Calculated properties

Task: estimate the r2SCAN+rVV10 result for the band of the rock of SiH2 bonded to C and Ge (mixed with the rock of CH3 bonded to Si; one mode per cell) at the reacting site after the step SiH3CH3(g) → SiH2CH3* + H* (at two bonded surface atoms (bare Ge and bare Ge)) on otherwise H-saturated Ge(110) surface (1.4 nm² per periodic cell) (remark: not checked against measurements; the product may have lower forms).
Answer: integrated IR absorption intensity per cell, polarised along the surface normal 0.2 km/mol

Q: What does LAK ΔSCF on r2SCAN geometries give for an O atom (neighbours Zn at 1.92 Å (which has 4 O), Zn at 1.97 Å (4 O), Zn at 1.99 Å (4 O), In at 2.22 Å (6 O); 3.55 Å from the defect) at an O vacancy (charge 0; the missing O was bonded to 4 Zn; nearest metals Zn at 1.6 Å, Zn at 1.7 Å, Zn at 1.8 Å, Zn at 2.4 Å and Zn at 3.4 Å) in amorphous In-Zn oxide (In:Zn = 1:2) (remark: not checked against measurements; a learned potential made the glass)?
A: The O 1s core-level binding energy shift relative to the O average in the defect-free film is 0.14 eV.

Task: estimate the ωB97M-V/C-PCM//B3LYP-D4 result for the aqueous cleavage of the Si-O bond of Si(OSiH3)2(OH)-OH (a cluster model of SiO2) by HF with HCl (3 further explicit waters, etchant at 1 mol/L, its parts already together, associative path) (remark: this method missed its lab check; the change with temperature is unreliable).
Answer: log₁₀(k_TST/s⁻¹) per bond (80 °C, [preassociated etchant] = 1 M) 2.2

Task: estimate the r2SCAN with a full core hole result for an O atom (neighbours Ga at 1.98 Å (which has 5 O), In at 2.11 Å (6 O), In at 2.16 Å (6 O), In at 2.19 Å (6 O)) in amorphous In-Ga mixed oxide with a molar In-to-Ga ratio of 2:1 (defect-free quenched configuration #5, spectral broadening 1 eV, measured ZnO peak used as the energy calibration standard) (remark: not checked against measurements; a learned potential made the glass).
Answer: maximum cross-section σ_max of the 1st of 3 O K-edge absorption peaks 1.28 Mb, σ_abs at O K-edge peak 2 of 3 0.81 Mb and maximum cross-section of the 3rd of 3 peaks in the O K-edge absorption spectrum 0.77 Mb

Q: What does ωB97X-D3(BJ) give for the product complex of the gas-phase ligand exchange Rh(hfac)(CO)2 + Zn(C2H5)2 → Rh(C2H5)(CO)2 + Zn(C2H5)(hfac) (singlet; hfac: hexafluoroacetylacetonate)?
A: The r(Rh–O) of the scissile bond is 3.88 Å, the Rh-O Mayer bond order (bond broken by the reaction) is 0.00, the r(Zn–C) of the scissile bond is 2.62 Å, the Zn-C Mayer bond order (bond broken by the reaction) is 0.21, the Rh–C distance (bond formed in the reaction) is 2.12 Å and the MBO(Rh–C) for the bond formed during the reaction is 0.73.

Q: What does r2SCAN+rVV10 + harmonic transition-state theory on rescaled rev-vdW-DF2 geometries and vibrations give for O diffusion in Ru toward the stepped (10-15) surface (14.8 at./nm² of adsorbed O (15 per simulation cell), weakest-bound atom migrating from the deeper (2.15–4.3 Å) to the shallower (≤ 2.15 Å) subsurface region, most stable site in each, others as surface spectators) (remark: not checked against measurements)?
A: The log₁₀ rate constant (s⁻¹) at 200 °C is -3.1, the log₁₀ rate constant (s⁻¹) at 300 °C is -0.3 and the log₁₀ rate constant (s⁻¹) at 400 °C is 1.7.

Q: What does r2SCAN on HSE06 geometries give for a complex of an aluminum substitutional and a carbon vacancy in cubic diamond (C) (charge -2, spin 1/2, about C2h symmetry, nucleus: C with 4 C at 1.52 to 1.56 Å, 1.52 Å from the atom with the most spin, mean of 4 alike) (remark: in a test radical the isotropic part was over 25% off the all-electron value)?
A: The isotropic ¹³C hyperfine coupling constant is -5.04 MHz and the b(¹³C) (where A∥ = a + 2b) is 1.75 MHz.

Q: What does HSE06 ΔSCF on r2SCAN+rVV10 geometries give for a Cl atom (in Cl3Ge; bonded to Ge, and to Hf of the surface; one of 2 alike) of reacted GeCl4 (split into Cl3Ge (on Hf and O) and Cl (on Hf)) on bare monoclinic HfO2(-111) (coverage 0.76 per nm²) (remark: not checked against measurements; other products may be lower)?
A: The Cl 2p3/2 binding energy shift relative to Cl bonded to Ge in gas-phase GeCl4 is -0.93 eV.

Task: estimate the ωB97X-D3(BJ) result for the gas-phase ligand exchange TaF5 + SiCl(CH3)3 → TaClF4 + SiF(CH3)3.
Answer: Ta–Cl internuclear separation for the new bond in the first-listed product 2.27 Å, Ta–Cl Mayer bond order in the first product (new bond) 1.19, Hirshfeld atomic charge of tantalum in product 1 0.93 e, d(Si–F) of the new bond in the second product 1.62 Å, Mayer bond order of the new Si-F bond in the second product 1.07 and net charge on Si in the second product from Hirshfeld population analysis 0.45 e

Q: What does HSE06 hybrid DFT give for an O atom (bonded to 1 Si at 1.62 Å and 1 Hf at 1.96 Å with an angle of 141°; 3.8 Å from the defect's centre; 0.7 Å into the amorphous SiO2 from the interface) at interstitial O (charge -2; 1.1 Å into the amorphous HfO2 from the interface) in a stack of amorphous HfO2 on amorphous SiO2 (remark: one small model of the interface)?
A: The IAO-derived net atomic charge q(O) in the ground state is -0.83 e.

Q: What does HSE06 hybrid DFT give for a complex of a substitutional aluminum impurity at the germanium site and a substitutional aluminum impurity at the germanium site in tetragonal GeO2 (charge -1, spin 1/2, about Cs symmetry, nucleus: Al with 6 O at 1.84 to 1.97 Å, part of the defect, 1.97 Å from the atom with the most spin) (remark: the isotropic part lacks core polarization)?
A: The ²⁷Al isotropic hyperfine coupling constant is -15.0 MHz and the axial part b of the aluminum-27 hyperfine interaction (A∥ = A_iso + 2b) is 0.95 MHz.

Q: What does r2SCAN meta-GGA give for Fe (space group Im-3m) (in tension along [110], other stresses relaxed) (remark: not checked against measurements; functionals differ widely for this metal; in PBEsol an instability sets in before the peak)?
A: The engineering strain at the peak of the tensile stress–strain curve is 32.5 %.